Within HSE06 on r²SCAN+rVV10 geometries, polar orthorhombic (Pca21) HfO2 with Ti on 6.25% of the cation sites ((111) film at -1% biaxial strain, one quasi-random Hf30Ti2O64 cell, uniform polarization reversal through the tetragonal structure) (remark: not checked against measurements; the tetragonal structure is distorted) is found to have a barrier height for polarization switching of 61.1 meV per formula unit.
An In atom (neighbours O at 2.02, 2.08, 2.12 and 2.15 Å; nearest metal Zn at 3.28 Å; 6.05 Å from the defect) at an O vacancy (charge +1; the missing O was bonded to 1 In, 1 Ga and 1 Zn; nearest metals In at 1.8 Å, Zn at 2.1 Å, Ga at 2.8 Å, In at 3.0 Å and Ga at 3.3 Å) in low-density amorphous InGaZnO4 (5.24 g/cm³) was studied in HSE06 on r²SCAN geometries (remark: a learned potential made the glass; this form is never the stable one in HSE06), where its integrated s spin density within the atom's PAW sphere equals 0.001 electrons, its p component of the local spin magnetization in the PAW sphere equals 0.000 electrons and its d-orbital spin population in the atom's PAW sphere equals 0.000 electrons.
Beryllium incorporated on the molybdenum sublattice in 2H-molybdenum disulphide (P6_3/mmc) was studied in r²SCAN+rVV10 with HSE06 band edges (remark: a further charge may be stable), where its highest stable charge q equals 0.00 e and its lowest stable defect charge state equals -2 e.
Within ωB97M-V without VV10//ωB97X-D3(BJ), gaseous MoCl(PMe3)2 (name: chlorobis(trimethylphosphine)molybdenum) (remark: not checked against measurements) is found to have an isotropic static electronic polarizability of 29.3 Å³.
A gain peak (mostly the scissor of NH2 bonded to two Ru) in the infrared difference spectrum (after less before, reacting groups only, field normal to the surface, 20 cm-1 line width) of the step NH3 → NH2* + H* (NH3 dissociates at a bond to H) on clean (0001) surface of ruthenium (1.0 nm² cell) was studied in r²SCAN+rVV10 (remark: not checked against measurements; the product may have lower forms), where its infrared intensity per cell of a single line as high as the gain peak equals 30 km/mol.
Within scalar-relativistic r²SCAN, the Na + Rh system (two neutral atoms in free space) (lowest electronic state found) is found to have an E(HOMO) at a distance of 1.8 Å of -4.07 eV, an E(HOMO) at a distance of 2 Å of -4.08 eV, an E(HOMO) at a distance of 2.2 Å of -3.90 eV and an E(HOMO) at a distance of 2.4 Å of -3.88 eV.
The reaction Al* + F* + C2H6(g) → Al(C2H5)* + HF(g) at a top Al atom (originally bonded to 4 F and 2 O) on non-crystalline AlOF (in a rebuilt form of the surface, 1.39 nm² cell) was studied in ωB97M-V//r²SCAN+rVV10 (remark: not checked against measurements; one site of one small amorphous model), where its reaction energy of ligand uptake equals 2.09 eV.
Within PBEsol ΔSCF on HSE06 geometries, a Si atom (bonded to 2 O at 1.65 to 1.68 Å and 2 Si at 2.42 to 2.61 Å; 2.5 Å from the defect's centre; 0.1 Å into the Si from the interface) at a Si vacancy (charge -1; spin moment 1 μB; 1.8 Å into the Si from the interface) in a stack of Si4O5N2/Si(001) stack (remark: atoms' shifts narrowly missed their lab check; one small model of the interface; the mean of any spin-split line; the frozen core made Si's shifts 12% too large in test molecules) is found to have a XPS binding-energy shift of Si 2p from the same atom's defect-free value of 0.18 eV.
Within HSE06 on r²SCAN geometries, the 12 In atoms in amorphous 1:4:1 indium-gallium-zinc oxide (defect-free, quenched sample 2) (remark: such values missed their lab check, which had only other elements; a learned potential made the glass) is found to have a mean absolute ¹¹⁵In quadrupolar coupling constant C_Q over all sites of 221 MHz, a mean abs(C_Q) of ¹¹⁵In (7 sites, In–O CN = 5) of 248 MHz and a mean abs(C_Q) of ¹¹⁵In (4 sites, In–O CN = 6) of 177 MHz.
Re on Al's site in B2 NiAl (Pm-3m) was studied in r²SCAN (remark: not checked against measurements), where its relaxation volume equals 3.6 Å³, its m_loc (solute) equals 0.9 μB, its defect-induced magnetic moment change ΔM equals 1.9 μB, its rate of change of formation energy with (001) in-plane biaxial tensile strain equals -28 meV/% and its dE_f/dε (uniaxial stress ∥ [100], tensile ε > 0) equals -9 meV/%.
Within LAK with a full core hole on r²SCAN geometries, an O atom (neighbours Ga at 1.86 Å (which has 4 O), Zn at 1.96 Å (4 O), In at 2.15 Å (6 O); 2.49 Å from the defect) at an O vacancy (charge +2; the missing O was bonded to 1 Ga and 3 Zn; nearest metals Zn at 2.1 Å, Ga at 2.3 Å, Zn at 2.5 Å, Zn at 2.6 Å and Zn at 3.1 Å) in amorphous 1:3:6 indium-gallium-zinc oxide (1 eV broadening, energy scale calibrated to ZnO's measured peak) (remark: not checked against measurements; a learned potential made the glass; includes a lasting rearrangement of the glass) is found to have a σ_peak (O K-edge absorption, 1st of 2 peaks) of 0.92 Mb and an O K-edge absorption cross section at the 2nd of 2 peaks of 0.42 Mb.
Within r²SCAN on r²SCAN+rVV10 geometries, a surface O atom (bonded to 3 Al, and to Ti of the adsorbate; 0.1 Å below the adsorbate-free surface's top heavy atom; one of 3 alike) beside intact adsorbed Ti(OiPr)4 on Al2O3(0001) (α phase, clean surface) (coverage 0.73 per nm²) is found to have a Bader charge on O in the ground state of -1.60 e, a Bader charge of O with the core hole (hole charge included) of -0.94 e and a difference between the highest and lowest initial-state O 1s shifts of like atoms of 0.37 eV.
Within optB88-vdW//rev-vdW-DF2, *CH2CHCH2 → *CH2CCH2 + *H on NiSi2(111) (Si-terminated) (remark: not checked against measurements) is found to have a ΔE of reaction with adsorbates at infinite separation of 0.23 eV.
A free-standing 1.18 nm thick (111) film of Mo (Im-3m) (13 atomic layers) was studied in r²SCAN (remark: this method missed its lab check on elements' work functions), where its Φ equals 3.90 eV.
AlCl3 adsorbed on Si(111), with one CH3 on each top Si atom (coverage 0.87 per nm², intact) was studied in HSE06-D3//r²SCAN+rVV10 (remark: not checked against measurements), where its adsorption energy relative to ½ Al2Cl6 equals 0.04 eV.
Within harmonic transition-state theory on optB88-vdW//rev-vdW-DF2, the reaction cyclo[CH2CH2CH2CHCHCH]* → chd* + H* on Co(0001) (chd: 1,3-cyclohexadiene) (remark: the same calculation in rev-vdW-DF2 missed its lab check on barriers) is found to have a log₁₀ of the forward rate constant kf (s⁻¹) at 200 °C of 8.2, a log₁₀ of the forward rate constant kf (s⁻¹) at 300 °C of 9.0, a log₁₀ of the forward rate constant kf (s⁻¹) at 400 °C of 9.7 and a log10(k_rev/s⁻¹) at 300 °C, per site at unit coverages of 7.6.
An oxygen vacancy defect in hafnia (HfO2) (Pca2_1) (on the O site with 4 Hf neighbours at a mean 2.18 Å, net spin 0 μB at charge +2 and 1 μB at charge +1, in a metastable form at charge +1) was studied in HISS (remark: this method missed its lab check), where its trap level Et − Ev (+2/+1) equals 4.40 eV and its trap depth Ec − Et (+2/+1) equals 2.57 eV.
Within HSE06 ΔSCF, an In atom (bonded to 4 O at 1.96 to 2.17 Å; 6.0 Å from the defect's centre; 0.3 Å into the amorphous SiO2 from the interface) at an O vacancy with added N (charge +3; spin moment 2 μB; 0.2 Å into the amorphous InGaZnO4 from the interface) in a stack of SiO2 on InGaZnO4 (both amorphous) (remark: atoms' shifts narrowly missed their lab check; one small model of the interface; the mean of any spin-split line; includes a wider rearrangement of the stack; atoms move off their sites) is found to have a XPS binding-energy shift of In 3d from the same atom's defect-free value of 1.52 eV.
Tricarbonyl(trimethylenemethane)ruthenium adsorbed on amorphous SiO2 with 4.1 F per nm² (1.45 nm² cell) was studied in HSE06-D3(BJ)//r²SCAN+rVV10 (remark: not checked against measurements; one patch of a glass that a learned potential made; the slab has a lower form), where its adsorption energy of the intact molecule, negative when bound equals -0.78 eV.
An In atom (neighbours O at 2.07, 2.14, 2.15, 2.29 and 2.38 Å; H at 1.89 Å; nearest metal Zn at 2.93 Å; 1.89 Å from the defect) at interstitial H (charge -1; as H on metal; nearest metals In at 1.9 Å, In at 2.0 Å, In at 2.7 Å, Zn at 2.9 Å and In at 3.2 Å) in amorphous 3:1:1 indium-gallium-zinc oxide was studied in r²SCAN (remark: such values missed their lab check, which had only other elements; a learned potential made the glass; usually not the lowest form at this charge; includes a lasting rearrangement of the glass), where its nuclear quadrupole interaction constant C_Q(¹¹⁵In) equals -166 MHz and its quadrupole asymmetry parameter η equals 0.78.
Within HSE06 on r²SCAN geometries, an O atom (neighbours Zn at 1.93 Å (which has 4 O), Zn at 2.01 Å (4 O), Zn at 2.10 Å (4 O), In at 2.19 Å (4 O); 3.07 Å from the defect) at an O vacancy (charge +1; the missing O was bonded to 3 In; nearest metals In at 1.9 Å, In at 2.2 Å, In at 2.9 Å, Zn at 3.1 Å and Zn at 3.2 Å) in amorphous In-Zn oxide (In:Zn = 1:5) (remark: not checked against measurements; a learned potential made the glass; it may ionize in a larger cell; this form is never the stable one in HSE06) is found to have an isotropic component of the ¹⁷O hyperfine tensor of -97.0 MHz, an oxygen-17 principal hyperfine parameter A of smallest magnitude of -79.0 MHz, a ¹⁷O HFC tensor principal value of intermediate magnitude of -80.0 MHz and a principal ¹⁷O hyperfine coupling constant of largest magnitude of -131 MHz.
A Hf atom (bonded to 4 I, and to O of the surface) of intact adsorbed HfI4 on (111)-oriented TiN with O on every N site of the next growth layer and H attached to one of every three such O atoms (coverage 1.08 per nm²) was studied in PBEsol ΔSCF on r²SCAN+rVV10 geometries (remark: not checked against measurements; an idealized termination; less sure for a transition metal in a compound), where its work-function-corrected Hf 4f7/2 binding energy shift vs. Hf with 4 bonded I neighbours in HfI4 vapour (Φ of the adsorbate-free surface added) equals -3.06 eV.
Within HSE06 on r²SCAN geometries, an O atom (bonded to 1 In and 2 Ga; 2.91 Å from the defect) at an O vacancy (charge +2; the missing O was bonded to 1 In and 2 Ga; nearest metals Ga at 2.1 Å, In at 2.3 Å, Ga at 2.8 Å, In at 3.4 Å and Ga at 3.4 Å) in amorphous In-Ga mixed oxide with a molar In-to-Ga ratio of 3:1 (remark: such values missed their lab check; a learned potential made the glass; includes a lasting rearrangement of the glass; the sign means little, as η is near 1) is found to have a NQCC C_Q for ¹⁷O of -4.95 MHz.
Tin incorporated on the zinc sublattice in zinc(II) oxide (ZnO) (charge +1, spin 1/2, about C3v symmetry, nucleus: Sn with 4 O at 2.01 to 2.02 Å, part of the defect and with the most spin) was studied in HSE06 (remark: probably depends on the cell's size; the isotropic part lacks core polarization), where its isotropic ¹¹⁹Sn hyperfine coupling constant A_iso equals -8638 MHz and its ¹¹⁹Sn dipolar hyperfine coupling T (A∥ = a_iso + 2T) equals -0.79 MHz.